compound	symmetry	method	result
SrFeF5	Cm	HSE06	calculated minimum direct band gap 5.11 eV
C8H10CuN6S2	P-1	r2SCAN+rVV10	m*_DOS (electrons) 23 m0; effective conduction band density of states (300 K) 2.7e+21 cm^-3; energy separation to the next conduction band of the same spin 1.52 eV; hole effective mass mp* 24 m0; hole density-of-states effective mass 10 m0; 300 K effective density of valence-band states NV 8.3e+20 cm^-3
TiVCrMn	P4mm	r2SCAN	bulk modulus B0 83 GPa
Tm2O3	C2/m	r2SCAN	electron effective mass at 20° from [10−1] 0.81 m0; effective electron mass in the b direction 1.0 m0; electron effective mass at 8° from [101] 1.5 m0
Y6ScIn2	C2/m	r2SCAN	g(EF) 0.59 per eV per atom
HfZr2Pd4Sb4	Pm	r2SCAN	average Bader charge of Hf 1.68 e; average Bader charge of Zr 1.52 e; average Bader charge of Pd -0.68 e; average Bader charge of Sb -0.50 e
GdNi4Si	Cmmm	r2SCAN	mean Bader basin volume V_Bader of Gd 15.7 Å³; mean Bader basin volume V_Bader of Ni 12.9 Å³; mean Bader basin volume V_Bader of Si 13.3 Å³
CdIn4P4S	R3m	r2SCAN+rVV10	E(VB) − E(VB−1) 0.00 eV
PdRhTe6	R-3	r2SCAN+rVV10	Te 5p orbital occupancy per atom 4.0; barycentre of the filled part of the Te 5p band referenced to the Fermi energy -3.42 eV
SrLa2RhO6	P21/c	r2SCAN	opposite-spin valence band edge below the VBM 0.24 eV; CBM offset between the two spin channels 1.87 eV
TaNb6Al	Pm-3	r2SCAN	C11 270 GPa; C12 128 GPa; C44 64.4 GPa
Ru2PdGa4	I4/mmm	r2SCAN	calculated band gap 0.00 eV
Y4Bi2S9	P-3c1	r2SCAN+rVV10	average Bader charge of Y 2.05 e; average Bader charge of Bi 1.45 e; average Bader charge of S -1.23 e
RbK2VF6	P21/c	r2SCAN+U	F 2p orbital occupancy per atom 5.7; normalized first moment of the occupied F 2p projected density of states about the VBM -4.47 eV
AcSBr	P21/c	r2SCAN+rVV10 shifted to the HSE06 gap	refractive index (589 nm, nearly ⊥ bc plane) 2.13; principal index of refraction at λ = 589 nm with vibration direction 4° from c 2.19; index of refraction for b-polarized light (589 nm) 2.21
Tl2ReO2F4	C2/m	r2SCAN+rVV10	E_f -2.01 eV atom⁻¹